Computed values

Q: What does rev-vdW-DF2 give for TaReS2Se2 (P-6m2)?
A: The mean atomic volume is 19.3 Å³ per atom.

Task: estimate the DFT-LDA result for trigonal Mg₂ZnSTe₂ (No. 156).
Answer: conduction-band effective mass 0.12 m_e